Computed values

W(110) with one in four surface atoms substituted by Pt
functional: r2SCAN+rVV10
remark: the added element's arrangement is assumed
d-band centre of top-layer Pt relative to the Fermi level: -3.14 eV
d-band centre of top-layer W relative to the Fermi level: -0.11 eV

Pt(111) under 3% of biaxial compression
functional: r2SCAN+rVV10
remark: the program warned about an electronic state
d-band centre of top-layer Pt relative to the Fermi level: -2.46 eV